DFT results

## C2MoN3Ti4 (R3m)
r2SCAN meta-GGA results
density of electronic states g(E) within roughly 0.2 eV on either side of the Fermi level: 0.383 states/eV per atom

## intermetallic Hf4MnPd3 (P4/mmm), in the Ti4MnPd3 lattice
HISS results
calculated band gap: 0.00 eV

## Ni3Pd3AgBi (Amm2), spins ferromagnetic
HISS results
net magnetic moment μ: 0.36 μB/atom

## Y3Cu2Pd2Ga4 (Cm), +3% biaxial strain in the (001) plane
DFT (PBEsol) results
V/N: 18.4 Å³ per atom

## intermetallic Ta5Mn4Co (P4/mmm)
WC results
net magnetic moment μ: 0.14 μB/atom

## CZSiS (Pmn2_1)
DFT-LDA results
calculated direct gap Eg,dir: 1.311 eV
lab value: smallest direct gap 3.32 eV (wurtz-stannite, 300 K)

## GeLiNO (Pmmn)
MACE-MPA-0 (machine-learned potential) results
remark: without LO-TO splitting
ω_max(Γ): 602 cm⁻¹

## xenon (P6_3/mmc), under 6 GPa
r2SCAN+D3(BJ) results
harmonic mean of the directional hole effective masses: 0.836 m_0